Formula & Symmetry & System & Method & Remark & Result & measured \\
\hline
MoTiCN & #164 & - & GGA-PBEsol & - & magnetization M 0.2 μ_B/atom & - \\
eta-Sn$_4$Au & #68 & - & SCAN & - & computed energy gap 0.0 eV & - \\
tetragonal LaC2 & I4/mmm & - & GGA-PBEsol & - & heat of formation -0.1 eV atom⁻¹ & formation enthalpy = -17 kcal/mol, or -0.246 eV/atom (298 K) \\
ordered Ba$_{0.5}$Sr$_{0.5}$TiO$_3$ & #25 & 1 + 1 superlattice & LDA & doubtful & hole conductivity effective mass (directional harmonic mean) 1.246 m0 & - \\